- interstitial oxygen near the interface between amorphous ZrO2 and the underlying amorphous Al2O3, 4.9 Å from interface 1 in a-Al2O3, coordinated by 2 Al and 1 O in the +2 charge state and by 4 Al in the -2 charge state: TASK (remark: one site in one model; includes a wider rearrangement of the stack; the same calculation in HSE06 missed its lab check) E(0/-2) − EV, with EV of amorphous ZrO2 1.18 eV
- bare Ge(100), with buckled dimers (p(2×2)), band of the antisymmetric C-H stretch of CH3 bonded to N (the lower in wavenumber of 2 such; one mode per cell) at the reacting site after the step Hf(NEtMe)4 → Hf(NEtMe)3* + NEtMe*, 1.3 nm² cell: PBEsol (remark: not checked against measurements; another conformer than in r2SCAN+rVV10; the product may have lower forms) out-of-plane IR intensity per cell 0.4 km/mol
- S out-diffusion at the Ta(110) surface, 1.6 S/nm², most stable site at 2.15–4.3 Å depth → most stable site at depth ≤ 2.15 Å: rev-vdW-DF2 + harmonic transition-state theory (remark: not checked against measurements; the saddle leads to a state with a displaced host atom) base-10 logarithm of the rate constant in s⁻¹ at 200 °C -4.4, base-10 logarithm of the rate constant in s⁻¹ at 300 °C -1.4, base-10 logarithm of the rate constant in s⁻¹ at 400 °C 0.8
- titanium nitride (TiN), vanadium–vacancy pair moving on the titanium sublattice, path: the lowest for long-range travel: r2SCAN (remark: a rival form or path lies close; not checked against measurements) migration volume (positive if pressure raises the barrier) 6.2 Å³, minimum ∂Em/∂ε_biax over orientations, (001) plane, tensile strain positive -275 meV/%, strain derivative of the migration barrier for biaxial strain in the (001) plane (tensile positive), maximum over orientations -131 meV/%, (∂Em/∂ε)_min over orientations, uniaxial stress along [100], tension positive -113 meV/%, largest (most positive) strain coefficient of the migration energy among orientations, under uniaxial tension along [100] 6 meV/%
- interstitial Nb in amorphous Ta50Si20N30, inserted into the largest voids, then relaxed, average over sites: r2SCAN (remark: this method missed its lab check; a learned potential made the glass; single hops understate the barrier to diffusion) minimum single-hop barrier 1.77 eV
- Ga DB backed by three N atoms near the interface of SiO2 with the polar faces of Al0.25Ga0.75N, 0.6 Å into the Al0.25Ga0.75N from interface 1, the metal face, (0001), of Al0.25Ga0.75N against SiO2, total charge 0, reaction: among the atoms of Ga-H + H2O, a step that breaks Ga-H, Ga-O and O-H and forms Al-O, Ga-O and H-H: r²SCAN + transition-state theory with a kT/h prefactor (remark: one path at one site in one model; a more direct path may be much lower; may include a change elsewhere in the stack; not checked against measurements) log₁₀ of the forward reaction rate (s⁻¹) including zero-point energy at 125 °C -0.5, log₁₀ of the forward reaction rate (s⁻¹) including zero-point energy at 400 °C 5.2, log10 of the ZPE-corrected reverse rate constant in s⁻¹ at 125 °C 10.1, log10 of the ZPE-corrected reverse rate constant in s⁻¹ at 400 °C 11.5
- amorphous In-Ga-Zn-O (In:Ga:Zn = 1:1:4), O atom (bonded to 2 In and 2 Zn; 2.76 Å from the defect) (the higher in coupling of 2 such) at an O vacancy holding two H (charge 0; as two H on metals; the missing O was bonded to 2 In and 2 Zn; nearest metals In at 2.0 Å, Zn at 2.1 Å, Zn at 2.2 Å, In at 2.9 Å and Ga at 3.1 Å): r2SCAN (remark: such values missed their lab check; a learned potential made the glass; the sign means little, as η is near 1) NQCC C_Q for ¹⁷O 2.98 MHz, electric field gradient asymmetry parameter 0.91
- α-alumina [R-3c, no. 167], technetium substituting for aluminum, charge 0, spin 1, about C1 symmetry, nucleus: Al with 6 O at 1.85 to 1.99 Å, 3.53 Å from the atom with the most spin: HSE06 (remark: the isotropic part lacks core polarization) ²⁷Al principal hyperfine constant Aii (smallest in magnitude) 5.63 MHz, intermediate-magnitude principal value of the ²⁷Al hyperfine tensor 5.74 MHz, largest-magnitude principal value of the ²⁷Al hyperfine tensor 8.16 MHz
- gas-phase ligand exchange Mo((CH3)3CN)2Cl2 + Si2H6 → MoH((CH3)3CN)2Cl + SiH3SiH2Cl: r²SCAN-D4//ωB97X-D3(BJ) (remark: not checked against measurements) enthalpy change from reactants to products at 298 K 48.0 kJ/mol
- wet-etch step in which HF and H3O⁺ in water jointly break the Ge-O bond of the GeO2 cluster model Ge(OGeH3)2(OH)-OGeH3, associative reaction path, 1 M etchant as a preformed complex, 3 added explicit waters: ωB97M-V/SMD//B3LYP-D4 (remark: this method missed its lab check) contribution of the gas-phase electronic energy to Δ‡G at T = 25 °C -148.4 kJ/mol, ΔΔG‡_solv (continuum model, 25 °C) 109.9 kJ/mol, vibrational zero-point term in the activation Gibbs energy at T = 25 °C 10.5 kJ/mol, thermal enthalpy term in the activation free energy at 25 °C -0.8 kJ/mol, activation entropy term −TΔS‡ at 25 °C 58.7 kJ/mol
- hexagonal niobium disilicide (NbSi2) [P6222, no. 180], complex formed by carbon in an interstitial position and a niobium vacancy, in a hole beside the vacant site: r2SCAN relaxation volume in a 243-site supercell -0.7 Å³, minimum interatomic distance between the defect atom and Si 1.96 angstrom, separation between the C defect and the vacancy center 2.64 angstrom, Q_Bader(C), defect atom -2.61 e
- 4H-silicon carbide, complex formed by a carbon-on-silicon antisite defect and sulfur substituting for carbon, 4H polytype, charge +1, spin 1/2, on the hexagonal site of C and the quasi-cubic site of Si, about Cs symmetry, nucleus: C with 1 C at 1.56 Å and 3 Si at 1.89 to 1.96 Å, 1.56 Å from the atom with the most spin, mean of 2 alike: r²SCAN on HSE06 geometries spin density integrated over the atom's Voronoi cell 0.008 electrons
- clean RuAl(110) surface, ordered monolayer of the carboxylic acid C19H38O2 (R-COOH → RCOO* + ½ H2, R = octadecyl), 3.19 molecules/nm², 2 per cell: rev-vdW-DF2 (remark: r2SCAN+rVV10's magnetism here may be an artefact) no. of gauche bonds in tails 0 per cell, number of adsorbate–surface bonds averaged over the molecules 2 per molecule, mean d(O_mol–Ru_surf) 2.14 angstrom, adsorbate–surface O–Al bond length 1.88 angstrom
- vacant O site near the interface of SiO2 on the (001) surface of Si0.75Ge0.25 strained to Si, layer: amorphous SiO2, distance from interface 1: 0.4 Å, bonded atoms: 2 Si: TASK (remark: one site in one model; the same calculation in HSE06 missed its lab check) U_eff (q = +1) -3.10 eV
- hydroxylated monoclinic HfO2(-111), with 2.3 terminal OH and 2.3 bridging OH per nm², then modified (OH replaced by Cl: 3.1 per nm²), recoil ejection of Hf from the surface, kick along the outward normal to the Hf atom, which has 5 Hf-O and 2 Hf-Cl bonds to the surface and lies 1.83 Å below the highest atom, 1.31 nm² cell at 0 K, one trajectory after a recoil of 20.13 eV, the departing fragment being the kicked atoms with any ligands that hung on them, less any that have broken away: r²SCAN molecular dynamics maximum force holding the departing fragment back 8.24 eV/Å, rise of the departing fragment at the maximum attractive force 0.92 angstrom
- one adsorbed cobalt atom at a step with a triangular microfacet (B type) on the (0001) surface of osmium: r²SCAN+rVV10 (remark: this method missed its lab check on metal adatoms) adsorption energy at the step foot, relative to the free atom (negative = bound) -4.850 eV